First-principles data

Ba<sub>2</sub>YFe<sub>3</sub>O<sub>8</sub> in P4/mmm, No. 123
functional: DFT (r2SCAN)
atomic volume: 12.9 Å3/atom